crystal, symmetry, system, method, remark, result
Ag2ZnSiO4, Pc, -, r²SCAN, without LO-TO splitting, highest optical phonon frequency at Γ 929 1/cm
Ni4GeSi3, P21/m, -, r²SCAN, -, dν/dP of the highest-wavenumber mode 3.3 cm-1/GPa; Gruneisen parameter of the highest phonon mode 1.41; smallest Gruneisen parameter of phonon modes at 50 cm-1 and above 1.3; bulk modulus B 171 GPa
CaO₆PdTe, P3̄1c, p-type carriers, HSE06 with spin–orbit coupling, "The holes are so heavy that they may hop rather than move in bands, which the calculation assumes", maximum S²σ/τ at 300 K 13 ×10¹⁰ W/(m K² s); maximum S²σ/τ at 600 K 19 ×10¹⁰ W/(m K² s); maximum S²σ/τ at 900 K 20 ×10¹⁰ W/(m K² s)
AuRbS, Cmcm, -, r2SCAN+rVV10 and r2SCAN, -, wavenumber ν̃ of the most intense IR line 320 1/cm; integrated intensity of the strongest infrared absorption band 104 km/mol; infrared intensity sum 265 km/mol; highest polar longitudinal optical phonon frequency 345 1/cm
GeIr, Pnma, -, r²SCAN, -, axial strain ε_a (%) at a volume strain of 1% 0.12; percentage b-axis strain at 1% volumetric strain 0.61; percentage lattice strain Δc/c at 1% volume dilatation 0.27
CsErS₄Si, P2₁2₁2₁, -, r2SCAN+rVV10 and r2SCAN, signs depend on the cell's orientation, piezoelectric coefficient d14 0.5 pC/N; piezoelectric coefficient d25 3.3 pC/N; piezoelectric coefficient d36 -2.1 pC/N
Ag₃BiS₃, R3c, -, HSE06 with spin–orbit coupling, -, "thermopower S (undoped, T = 900 K) 232 μV K⁻¹"
AlAsIn₂Se₃, Cm, -, r2SCAN+rVV10 and r2SCAN, -, mean longitudinal optical phonon energy 22 meV
AlB₂LaO₆, R3̄, at T = 300 K, r²SCAN, -, lattice thermal conductivity κ_L of an individual 100 nm crystallite along the a axis 5.0 W/m-K; lattice contribution to the thermal conductivity along b within one grain of size 100 nm 5.0 W/m-K; c-axis lattice thermal conductivity of a single 100 nm grain 2.7 W/m-K
BCoMo, Pnma, p-type carriers, HSE06 with spin–orbit coupling, -, Seebeck coefficient S at T = 600 K and doping concentration 1e+18 cm⁻³ 5 μV K⁻¹; Seebeck coefficient S at T = 600 K and doping concentration 1e+19 cm⁻³ 5 μV K⁻¹; Seebeck coefficient S at T = 600 K and doping concentration 1e+20 cm⁻³ 7 μV K⁻¹; Seebeck coefficient S at T = 600 K and doping concentration 1e+21 cm⁻³ 19 μV K⁻¹
O₄Sn₃, Pbam, at T = 600 K, r²SCAN, -, heat-carrier mean free path (median) 13 nm; median group speed of heat-conducting phonon modes 2.3 km/s; κ-weighted median phonon relaxation time 5.2 ps
AgCuSiTe₄Zn, I4̄, -, r2SCAN+rVV10, -, √⟨u_c²⟩ of Ag at 298 K 0.161 Å; rms displacement of Ag perpendicular to c at 298 K 0.152 Å; √⟨u_c²⟩ of Cu at 298 K 0.129 Å; rms displacement of Cu perpendicular to c at 298 K 0.139 Å; √⟨u_c²⟩ of Zn at 298 K 0.135 Å; rms displacement of Zn perpendicular to c at 298 K 0.130 Å
Al₃CaLaO₇, P2₁, -, r²SCAN, -, effective e_33 along the optimum direction 0.55 C/m²; longitudinal d_max 6.7 pC/N; maximum shear piezoelectric coefficient d 20.9 pC/N; hydrostatic piezoelectric strain coefficient (magnitude) 0.8 pC/N; maximum longitudinal piezoelectric voltage coefficient 61.7 mV m/N; maximum k_t² 1.6 %
Cd₄NaP₃, R3̄m, n-type carriers, r2SCAN with spin–orbit coupling, "The undoped crystal's own electrons and holes change the coefficient by 10 μV/K or more up to 10¹⁸ per cm³ at 600 K and up to 10¹⁸ at 900 K, and the second set's often at heavier doping and lower temperature too. Those values hang on the gap, and on giving electrons and holes the same relaxation time. r2SCAN usually makes a gap too narrow. HSE06 gives these bands a gap of 0.65 eV", Seebeck coefficient S at T = 600 K and doping concentration 1e+18 cm⁻³ -277 μV K⁻¹; Seebeck coefficient S at T = 600 K and doping concentration 1e+19 cm⁻³ -144 μV K⁻¹; Seebeck coefficient S at T = 600 K and doping concentration 1e+20 cm⁻³ -94 μV K⁻¹
Tl2VBr2Cl4, C2/m, -, r2SCAN+U+rVV10, -, specific heat c_v at 298 K 0.281 J g⁻¹ K⁻¹
SrRuSbO6, P312, at 300 K, r²SCAN, -, lattice thermal conductivity κ_L of an individual 100 nm crystallite along the a axis 6.8 W/m-K; lattice contribution to the thermal conductivity along b within one grain of size 100 nm 6.8 W/m-K; c-axis lattice thermal conductivity of a single 100 nm grain 2.9 W/m-K
C₃N₆Sm₂, C2/m, p-type carriers, HSE06, -, Seebeck coefficient S at T = 300 K and doping concentration 1e+18 cm⁻³ 634 μV K⁻¹; Seebeck coefficient S at T = 300 K and doping concentration 1e+19 cm⁻³ 436 μV K⁻¹; Seebeck coefficient S at T = 300 K and doping concentration 1e+20 cm⁻³ 241 μV K⁻¹; Seebeck coefficient S at T = 300 K and doping concentration 1e+21 cm⁻³ 80 μV K⁻¹
ZnAu2F8, P21/c, holes, r2SCAN with spin–orbit coupling, "The holes are so heavy that they may hop rather than move in bands, which the calculation assumes", Seebeck coefficient S at T = 600 K and doping concentration 1e+18 cm⁻³ 853 μV K⁻¹; Seebeck coefficient S at T = 600 K and doping concentration 1e+19 cm⁻³ 654 μV K⁻¹; Seebeck coefficient S at T = 600 K and doping concentration 1e+20 cm⁻³ 456 μV K⁻¹; Seebeck coefficient S at T = 600 K and doping concentration 1e+21 cm⁻³ 257 μV K⁻¹
AlAs₂Li₃Mo₂O₁₄, P1̄, -, r²SCAN, -, highest polar longitudinal optical phonon frequency 1001 1/cm
O₃SrTa, Pnma, at T = 300 K, r²SCAN, -, heat-carrier mean free path (median) 5.6 nm; median group speed of heat-conducting phonon modes 2.6 km/s; κ-weighted median phonon relaxation time 2.7 ps
orthorhombic Bi₂MoO₆, -, -, r²SCAN, -, r.m.s. amplitude of vibration of oxygen parallel to the a axis at 298 K 0.105 Å; rms displacement u_rms of O along [010] at T = 298 K 0.102 Å; √⟨u_c²⟩ of O at 298 K 0.099 Å
AgFeO₇P₂, P2₁/c, -, r2SCAN+U and HSE06, -, highest polar longitudinal optical phonon frequency 1245 1/cm
Ag₂AsPSe₄, P1, -, r2SCAN+rVV10 and r2SCAN, -, peak center of the strongest Raman line 224 1/cm; strongest Raman peak area as % of total spectral area 18; Raman efficiency of the strongest peak 4300 ×10⁻⁹ per cm per sr; total Raman scattering efficiency 24000 ×10⁻⁹ per cm per sr; ⟨ε_∞⟩ 8.11
FSeZn, C2, at T = 300 K, r²SCAN, -, "κ_L along a 3.2 W/m-K; κ_L,b 1.7 W/m-K; κ_ph ∥ c 2.5 W/m-K"
CdSnSbAs, Cc, electrons, HSE06 with spin–orbit coupling, -, Seebeck coefficient S at T = 300 K and doping concentration 1e+18 cm⁻³ -77 μV K⁻¹; Seebeck coefficient S at T = 300 K and doping concentration 1e+19 cm⁻³ -33 μV K⁻¹
Ba₃N₂OZn, P4/mmm, n-type carriers, r2SCAN with spin–orbit coupling, "The undoped crystal's own electrons and holes change the coefficient by 10 μV/K or more up to 10¹⁸ per cm³ at 600 K and up to 10¹⁹ at 900 K, and the second set's often at heavier doping and lower temperature too. Those values hang on the gap, and on giving electrons and holes the same relaxation time. r2SCAN usually makes a gap too narrow. HSE06 gives these bands a gap of 1.21 eV", Seebeck coefficient S at T = 900 K and doping concentration 1e+18 cm⁻³ -180 μV K⁻¹; Seebeck coefficient S at T = 900 K and doping concentration 1e+19 cm⁻³ -354 μV K⁻¹; Seebeck coefficient S at T = 900 K and doping concentration 1e+20 cm⁻³ -259 μV K⁻¹; Seebeck coefficient S at T = 900 K and doping concentration 1e+21 cm⁻³ -104 μV K⁻¹
Mg2MnNb2O8, C2/c, -, r2SCAN+U, -, square root of the per-axis mean-square displacement (MSD) of Mg at 298 K 0.077 Å; square root of the per-axis mean-square displacement (MSD) of Mn at 298 K 0.081 Å; square root of the per-axis mean-square displacement (MSD) of Nb at 298 K 0.065 Å; square root of the per-axis mean-square displacement (MSD) of O at 298 K 0.080 Å
wurtzite-stannite CdCu₂GeS₄, -, at T = 300 K, r²SCAN, -, "κ_L along a 4.8 W/m-K; κ_L,b 3.7 W/m-K; κ_ph ∥ c 4.7 W/m-K"
O₃PbZr, Imma, -, r²SCAN, -, Zr–O nearest-neighbor distance 2.10 Å; Pb–O nearest-neighbor distance 2.61 Å
Ba₄Sb₂Se₁₁Si, Cmc2₁, -, r2SCAN+rVV10, has imaginary modes, phonon ω_min (imaginary modes negative) -12 1/cm; highest phonon frequency ω_max 451 1/cm; highest zone-center longitudinal optical phonon frequency 451 1/cm
GeSi₂Sn, I4̄2d, -, r²SCAN, -, square root of the per-axis mean-square displacement (MSD) of Sn at 0 K 0.038 Å; square root of the per-axis mean-square displacement (MSD) of Ge at 0 K 0.041 Å; square root of the per-axis mean-square displacement (MSD) of Si at 0 K 0.049 Å
Mg₂Mn₃O₈, C2/m, -, r2SCAN+U, -, calculated VBM–CBM gap 2.52 eV